| compound | space group | case | method | remark | result |
|---|---|---|---|---|---|
| (001) La₅B₂N₆ surface | C2/m | La termination above N | r²SCAN | - | work function φ 2.8 eV |
| (01-12) Ba₃YScS₆ surface | R-3c | half a layer of BaY termination above S | r²SCAN+rVV10 | - | vertical relaxation of surface barium (negative towards the centre of the slab) -0.25 Å; vertical relaxation of surface yttrium (negative towards the centre of the slab) -0.31 Å |
| Ba₃Si₂B₆O₁₆ | P-1 | Tm-for-Ba substitution (Tm_Ba), site 1a: 0 0 0 | HSE | further charges may be stable; 4f levels left out | transition level ε(+/-) measured from the VBM 6.01 eV; transition level ε(+/-) measured down from the CBM 1.36 eV; transition level ε(-/3-) measured from the VBM 6.60 eV; transition level ε(-/3-) measured down from the CBM 0.77 eV |
| ordered zinc-blende Si₀.₅Ge₀.₅ | F-43m | Zn hopping between interstitial positions, q = 0 | HSE | - | migration barrier in all three dimensions 1.10 eV |
| MgV₆O₁₅ | Cm | - | r²SCAN+U | - | computed electronic band gap 0.0 eV |
| Na₃DyCl₆ | P2₁/c | Cl-site vacancy (V_Cl), site 4e, (x, y, z) = (0.25, 0.69, 0.42), μ limit with the lowest defect E_form | r²SCAN+rVV10 with HSE06 band edges | - | formation energy in the +1 charge state with the Fermi level at the valence band maximum -3.71 eV; formation energy in the 0 charge state with the Fermi level at the valence band maximum 1.49 eV; formation energy in the -1 charge state with the Fermi level at the valence band maximum 7.29 eV |
| Nb2InC MAX phase | P63/mmc | (10-11) surface, ending in Nb over C | r²SCAN | - | work function φ 3.5 eV |
| SrGa₂O₄ | P2₁/c | Li-for-Sr substitution (Li_Sr), reduced coordinates (0.22, 0.61, 0.23), position 4e | DD-RSH-CAM | - | 0–0 transition energy for electron capture starting from charge state 0 4.06 eV; lattice reorganization energy λ (e⁻ capture, initial q = 0) 1.70 eV; mean phonon energy E_ph for capture of an electron by the 0 charge state 52 meV; lower-bound estimate of the Huang–Rhys parameter S for electron trapping in charge state 0 32.8; classical activation energy for non-radiative electron capture by a centre of charge 0 0.82 eV; vertical emission energy for radiative electron capture by the 0 state 2.36 eV |
| chalcopyrite GaAs₀.₅P₀.₅ | - | Ga-site vacancy (V_Ga) | r²SCAN with HSE06 band edges | further charges may be stable | transition level ε(+/-) measured from the VBM 0.58 eV; transition level ε(+/-) measured down from the CBM 1.48 eV; transition level ε(-/2-) measured from the VBM 0.72 eV; transition level ε(-/2-) measured down from the CBM 1.33 eV; transition level ε(2-/3-) measured from the VBM 0.94 eV; transition level ε(2-/3-) measured down from the CBM 1.12 eV |
| Ge₃N₄ | P31c | Ge self-interstitial (Geᵢ) | r²SCAN with HSE06 band edges | - | zero-phonon line (ZPL) for hole capture at q = +1 2.76 eV; reorganization energy for hole capture by the q = +1 defect 0.89 eV; mean phonon energy ħω for hole capture at q = +1 52 meV; Huang–Rhys factor (lower bound) for hole capture in the +1 charge state 17.3; classical barrier ΔE_b for non-radiative hole capture in the +1 charge state 0.98 eV; peak photon energy emitted if hole capture by the +1 charge state is radiative 1.87 eV |
| ordered In₀.₅Al₀.₅As | R3m | As antisite on the In site (As_In) | r²SCAN+rVV10 with HSE06 band edges | - | 0–0 transition energy for electron capture starting from charge state +1 0.70 eV; lattice reorganization energy λ (e⁻ capture, initial q = +1) 0.22 eV; mean phonon energy E_ph for capture of an electron by the +1 charge state 26 meV; lower-bound estimate of the Huang–Rhys parameter S for electron trapping in charge state +1 8.5; classical activation energy for non-radiative electron capture by a centre of charge +1 0.25 eV; vertical emission energy for radiative electron capture by the +1 state 0.47 eV |
| Ag4TeSe5 | I4/m | - | r²SCAN | - | Fermi-level density of states g(E_F) in the presence of SOC 0.46 per eV per atom |
| (10-11) Sr₁₄Al₈Ge₃ surface | R-3 | half a layer of Sr termination above Al, from the bulk band edges | r²SCAN | - | conduction band minimum below the vacuum level 2.8 eV |
| CdCON₂H₄Cl₂ | P-1 | F-for-O substitution (F_O), chemical potential limit: equilibrium with host decomposition phases | r²SCAN+rVV10 with HSE06 band edges | - | E_form (E_F at midgap) 1.79 eV |
| Cu₂CdGeTeS₃ | Cm | Te-site vacancy (V_Te), in the growth limit that most favours this defect | r²SCAN with HSE06 band edges | further charges may be stable | E_form (E_F at midgap) 1.35 eV |
| yavapaiite-type BaGe(PO4)2 | C2/m | O vacancy, site 4i at 0.32 0 0.88, in the growth that favours it most | r²SCAN with HSE06 band edges | further charges may be stable | formation energy in the +2 charge state with the Fermi level at the valence band maximum -3.70 eV; formation energy in the +1 charge state with the Fermi level at the valence band maximum -0.66 eV; formation energy in the 0 charge state with the Fermi level at the valence band maximum 1.70 eV |
| GeNF | Cmc2₁ | - | HSE | - | computed monolayer band gap 4.92 eV |
| YₓBi₁₋ₓVO₄ (x = 0.625) | I4₁/amd | random solid solution | HSE | - | computed band gap including spin-orbit coupling 4.14 eV |
| (10-2) Y₂OS₂ surface | P2₁/c | S termination above Y, from the bulk band edges | HSE | - | IP 6.2 eV |
| SrPdIn₄ | Cmcm | single arsenic impurity atom | r²SCAN | it replaces In | enthalpy of solution at saturation 1.18 eV; volume change of the host lattice -3.1 Å³ per solute atom |
| (001) Ba₂InIrO₆ surface | C2/m | half a layer of In termination above O | r²SCAN | - | surface energy γ 1.0 J/m^2 |
| (010) Cu₂CdSnSeS₃ surface | Cm | CdSnSeS termination above CuS, from the bulk band edges | HSE | - | conduction band minimum below the vacuum level 4.6 eV |
| CsHoCdTe3 | Cmcm | Zr on Ho's site, in the growth that favours it most | r²SCAN+rVV10 with HSE06 band edges | - | E_form (E_F at midgap) 0.52 eV |
| h-BN | P6₃/mmc | nitrogen–boron divacancy (V_N–V_B) | HSE | v_B can rearrange into a lower defect | pairing energy for E_F = E_v + E_g/2 (energy released on pairing) 5.41 eV; pairing energy for neutral pair from neutral constituents (energy released on pairing) 6.43 eV |